First-principles data

Q: What does PBEsol give for the (100) surface of Zr2Co2Al in Immm (4.0 Å film)?
A: The surface energy is 2.0 J/m2.

Q: What does HSE12s give for a (001) slab of Ta₄NbC₅ in I4/m (4.4 Å thin film) (remark: doubtful: it includes the strain energy of another functional's geometry)?
A: The surface energy is 1.9 J/m2.

Q: What does PBEsol give for the (11-20) surface of Mn6CN2 in P-31m (7.1 Å film)?
A: The surface energy is 2.7 J/m2.

Q: What does SevenNet-l3i5 (machine-learned potential) give for the (100) surface of Sr4PbSe5 in I4/m (4.9 Å film)?
A: The surface energy is 0.5 J/m2.

Task: estimate the HSE12 result for a (110) slab of TaPdZn₂ in P4/mmm (10.1 Å thin film) (remark: doubtful: it includes the strain energy of another functional's geometry).
Answer: surface energy 1.9 J/m2

Task: estimate the vdW-DF3-opt1 result for a (010) slab of TaW₂Mo in Immm (6.7 Å thin film) (remark: doubtful: it includes the strain energy of another functional's geometry).
Answer: surface energy 3.5 J/m2

Task: estimate the r²SCAN+D3(BJ) result for a (100) slab of GeSiC in I4̄m2 (5.0 Å thin film).
Answer: surface energy 1.8 J/m2

Task: estimate the PBEsol result for a (110) slab of TaMnFeSn in F4̄3m (10.7 Å thin film) (remark: doubtful).
Answer: surface energy 2.2 J/m2

Q: What does HSEsol give for a (101̄0) slab of MAX-phase Ti₂GaC (7.9 Å thin film) (remark: doubtful: it includes the strain energy of another functional's geometry)?
A: The surface energy is 3.0 J/m2.

Q: What does PBEsol give for a (112̄0) slab of NaRhSe₂ in R3̄m (3.8 Å thin film)?
A: The surface energy is 0.7 J/m2.

Q: What does r2SCAN give for a (100) slab of SrRuSi₃ in I4mm (4.2 Å thin film)?
A: The surface energy is 1.1 J/m2.

Task: estimate the r2SCAN result for a (100) slab of MoNi₄ in I4/m (11.3 Å thin film).
Answer: surface energy 3.0 J/m2

Q: What does HSE06 give for a (0001) slab of Pd₃Zn₂Al₂ in R3̄m (20.4 Å thin film) (remark: doubtful: it includes the strain energy of another functional's geometry)?
A: The surface energy is 1.1 J/m2.

Task: estimate the r²SCAN+SOC result for a (010) slab of La₂AlSi in P2₁/m (12.2 Å thin film) (remark: doubtful: it includes the strain energy of another functional's geometry).
Answer: surface energy 1.0 J/m2

Q: What does optB88-vdW give for the (010) surface of PdSe2 in Pa-3 (15.0 Å film) (remark: doubtful: it includes the strain energy of another functional's geometry)?
A: The surface energy is 0.3 J/m2.

Q: What does r2SCAN give for the (100) surface of BaCaSb in P4/nmm (4.9 Å film)?
A: The surface energy is 0.4 J/m2.

Q: What does PBEsol give for a (100) slab of Mo₅Ag in P2/m (10.7 Å thin film)?
A: The surface energy is 3.0 J/m2.

Task: estimate the PET-OMat-S (machine-learned potential) result for a (110) slab of NbO-type tungsten mononitride (6.7 Å thin film).
Answer: surface energy 3.0 J/m2

Q: What does PET-MAD-S 1.6 (machine-learned potential) give for a (110) slab of Rb₄HfTe₄ in I4̄2m (10.5 Å thin film)?
A: The surface energy is 0.2 J/m2.

Task: estimate the PBEsol result for the (10-10) surface of TiRhAs in P-62m (16.7 Å film).
Answer: surface energy 2.2 J/m2

Q: What does HISS give for a (110) slab of CaMg₄La₅ in P4/mmm (11.1 Å thin film) (remark: doubtful: it includes the strain energy of another functional's geometry)?
A: The surface energy is 0.8 J/m2.

Q: What does r2SCAN give for a (010) slab of ScGaN₂ in Cm (5.1 Å thin film)?
A: The surface energy is 1.6 J/m2.

Task: estimate the PET-OMat-S (machine-learned potential) result for a (311) slab of L12 Fe₃Ga (6.5 Å thin film).
Answer: surface energy 2.1 J/m2

Q: What does vdW-DF-cx give for a (110) slab of β-nickel(II) pyrophosphate (9.9 Å thin film) (remark: not the ground state; doubtful: it includes the strain energy of another functional's geometry)?
A: The surface energy is 0.8 J/m2.